DFT results

Within r²SCAN, Ba2CuSi2O7 (P-421m) is found to have a heat of formation of -2.81 eV atom⁻¹.
Within r²SCAN, orthorhombic Ta5B3N (Cmcm) is found to have a heat of formation of -0.86 eV atom⁻¹.
rhombohedral Li5AuSb2 (R-3m) was studied in r2SCAN+rVV10, where its heat of formation equals -0.60 eV atom⁻¹.
tetragonal ZrTaN (P4/nmm) was studied in r²SCAN, where its heat of formation equals -1.27 eV atom⁻¹.
cubic AgSbO3 (silver metaantimonate) (Fd-3m) was studied in r²SCAN, where its heat of formation equals -1.15 eV atom⁻¹.
Within r²SCAN, monoclinic KB2H7 (C2) is found to have a heat of formation of -0.28 eV atom⁻¹.
cubic Sr2YPO6 (Fm-3m) was studied in r²SCAN, where its heat of formation equals -3.08 eV atom⁻¹.
Within r2SCAN+rVV10, rhombohedral AgCuCl2 (R3m) is found to have a heat of formation of -0.61 eV atom⁻¹.
Ti4Sb3 (I-43d) was studied in PBE, where its heat of formation equals -0.47 eV atom⁻¹.
orthorhombic Ni4O5 (Cmcm) was studied in r²SCAN, where its heat of formation equals -1.04 eV atom⁻¹.
hexagonal Mn2Cu3Ge (P63/mmc) was studied in r²SCAN, where its heat of formation equals -0.12 eV atom⁻¹.
Within r²SCAN, TiOF2 (R-3) is found to have a heat of formation of -3.51 eV atom⁻¹.
orthorhombic YPO4 (yttrium(III) phosphate) (Cmcm) was studied in r²SCAN, where its heat of formation equals -3.28 eV atom⁻¹.
tetragonal CeAl8 (I4/mmm) was studied in r²SCAN, where its heat of formation equals -0.14 eV atom⁻¹.
Within r²SCAN, CuF2 (Pbca) is found to have a heat of formation of -1.82 eV atom⁻¹. In the lab, CuF2 (P21/c) shows a formation enthalpy of -542.7 kJ/mol (298 K).
Within r²SCAN, orthorhombic BiW3O9 (Cmcm) is found to have a heat of formation of -2.09 eV atom⁻¹.
ZrNbGa (P4/nmm) was studied in r²SCAN, where its heat of formation equals -0.50 eV atom⁻¹.
Within PBE, tetragonal Cs2O (dicesium oxide) (P4/nmm) is found to have a heat of formation of -0.87 eV atom⁻¹. As measured, Cs2O (R-3m) has a formation enthalpy of -82.7 kcal/mol (298 K).
Within r²SCAN, Li2CuPb (F-43m) is found to have a heat of formation of -0.24 eV atom⁻¹.
Within r2SCAN+D4, As4O4F12 (C222) is found to have a heat of formation of -1.97 eV atom⁻¹.
Within HSE06+D3, hexagonal BaSe2 (barium diselenide) (P63/mmc) is found to have a heat of formation of -1.41 eV atom⁻¹.
Within r²SCAN, CrRh (P63/mmc) is found to have a heat of formation of -0.07 eV atom⁻¹.
Within r²SCAN, LuBO3 (Cm) is found to have a heat of formation of -3.25 eV atom⁻¹.
Within PBE, rhombohedral PbCl4 (tetrachloroplumbane) (R-3m) is found to have a heat of formation of -0.73 eV atom⁻¹.
Within r2SCAN+rVV10, half-Heusler TaFeSb is found to have a heat of formation of -0.20 eV atom⁻¹.
hexagonal ScNbAs2 (P63/mmc) (treated as non-magnetic) was studied in r²SCAN, where its heat of formation equals -1.06 eV atom⁻¹.
orthorhombic K2NiO2 (Cmmm) (treated as non-magnetic) was studied in r2SCAN+rVV10, where its heat of formation equals -1.31 eV atom⁻¹.
Within r2SCAN+U+rVV10, orthorhombic Co3RhO4(OH)4 (Pmc21) (treated as non-magnetic) is found to have a heat of formation of -1.10 eV atom⁻¹.
Within r2SCAN+U, rhombohedral AlCrCl6 (R3) is found to have a heat of formation of -1.59 eV atom⁻¹.
rhombohedral Fe2CrO3F3 (R-3) was studied in r2SCAN+U, where its heat of formation equals -2.25 eV atom⁻¹.
Within PBE, cubic Ba3MgTe4 (I-43m) is found to have a heat of formation of -1.48 eV atom⁻¹.
orthorhombic YMgAl (Imma) was studied in PBE, where its heat of formation equals -0.29 eV atom⁻¹.